Compound  Symmetry  Functional  Reflectance at 589 nm [%]  Refractive index at 589 nm  Extinction coefficient at 589 nm  Refractive index at 193 nm  Extinction coefficient at 193 nm
AcAgTeO6  P312  DFT-PBEsol  24.58  1.888  1.294  2.110  0.407